Simulation summary

According to HISS, TiSeTe in P-3m1 (using the HfSeTe cell parameters) (remark: doubtful) has a density of states within about 0.2 eV of the Fermi energy of 0.247 states/eV per atom.
At the hybrid DFT (HSE06) level, ScZr4Cd in Cmmm (using the ScZr4In cell parameters) shows a density of states within about 0.2 eV of the Fermi energy of 0.696 states/eV per atom.
According to DFT (PBEsol), SnGeSi in P-3m1 has a density of states within about 0.2 eV of the Fermi energy of 0.057 states/eV per atom.
According to DFT-LDA, SrPbCu2O2S2 in P3m1 has a density of states within about 0.2 eV of the Fermi energy of 0.754 states/eV per atom.
At the DFT (PBEsol) level, Cu5Si in P-62m (-1% uniaxial strain along [11-20]) shows a density of states within about 0.2 eV of the Fermi energy of 0.311 states/eV per atom, an energy relative to the unstrained structure of 0.554 meV atom⁻¹ and a uniaxial stress (+ tensile, − compressive) of -1.438 GPa.
According to DFT (PBEsol), TiNb2TaC4 in Pmm2 has a density of states within about 0.2 eV of the Fermi energy of 0.340 states/eV per atom, a shear modulus (VRH average) of 226.3 GPa, a VRH Young's modulus of 547.5 GPa, an isotropic Poisson ratio (VRH) of 0.210, a polycrystalline longitudinal elastic wave velocity v_l of 8.299 km s⁻¹ and a polycrystalline transverse sound velocity of 5.030 km s⁻¹.
According to rSCAN, Ti2SnN in R-3m has a density of states within about 0.2 eV of the Fermi energy of 0.690 states/eV per atom and an avg. Fermi velocity v_F of 3.967 10⁵ m/s.
According to DFT (PBEsol), Zr2InN in R-3m has a density of states within about 0.2 eV of the Fermi energy of 0.441 states/eV per atom, an avg. Fermi velocity v_F of 3.677 10⁵ m/s, a shear modulus (VRH average) of 78.26 GPa, a VRH Young's modulus of 198.4 GPa, a single-crystal elastic constant C11 of 263.5 GPa and a single-crystal elastic constant C12 of 68.47 GPa.
According to DFT (PBEsol), NiAu2In in P4/mmm has a density of states within about 0.2 eV of the Fermi energy of 0.552 states/eV per atom, an avg. Fermi velocity v_F of 5.347 10⁵ m/s, a shear modulus (VRH average) of 34.15 GPa, a VRH Young's modulus of 95.44 GPa, a single-crystal elastic constant C11 of 187.9 GPa and a single-crystal elastic constant C12 of 135.7 GPa.
At the GAM level, Hf2CO in P4/nmm (using the Hf2CN cell parameters) shows a density of states within about 0.2 eV of the Fermi energy of 0.358 states/eV per atom.
According to DFT (PBEsol), W2IrRu in Cmmm has a density of states within about 0.2 eV of the Fermi energy of 0.755 states/eV per atom, a shear modulus (VRH average) of 174.1 GPa, a VRH Young's modulus of 447.5 GPa, a Drude plasma energy ħω_p averaged over directions of 7.889 eV, a ρ × λ (directional average) of 5.710 10⁻¹⁶ Ω m² and an isotropic Poisson ratio (VRH) of 0.285.
At the rSCAN level, LiZrIrNi in F-43m shows a density of states within about 0.2 eV of the Fermi energy of 0.331 states/eV per atom and an avg. Fermi velocity v_F of 3.413 10⁵ m/s.
At the DFT (r2SCAN) level, Zr3Co in Cmcm (shear strain of +2.25% between the [010] and [001] directions) shows a density of states within about 0.2 eV of the Fermi energy of 1.168 states/eV per atom, an energy relative to the unstrained structure of 1.276 meV atom⁻¹ and a shear stress of 0.931 GPa.
At the hybrid DFT (HSE06) level, HfAuAl in P-6m2 shows a density of states within about 0.2 eV of the Fermi energy of 0.348 states/eV per atom, an avg. Fermi velocity v_F of 7.001 10⁵ m/s and an E − E(F-43m) of -9.34 meV atom⁻¹.
At the BEEF-vdW level, Rh2Sn3Si in Fmm2 shows a density of states within about 0.2 eV of the Fermi energy of 0.420 states/eV per atom.
According to r2SCAN+rVV10, CrMoPd8 in P4/m (remark: not the ground state) has a density of states within about 0.2 eV of the Fermi energy of 0.788 states/eV per atom, a spin polarization around the Fermi energy of 16.16 % and a max. atomic spin moment m_s of 3.413 μB.